Simulation summary

When recoil-free γ-ray resonance absorption by iridium-193 in IrRbF5 (C2/c, No. 15) is calculated with r2SCAN, the isomer shift at Ir nuclei with respect to a metallic Ir absorber is -1.84 mm/s.
When the 193Ir Mössbauer spectrum of Ti6IrAl (Amm2) is calculated with r2SCAN, the isomer shift at Ir nuclei with respect to a metallic Ir absorber is 1.71 mm/s.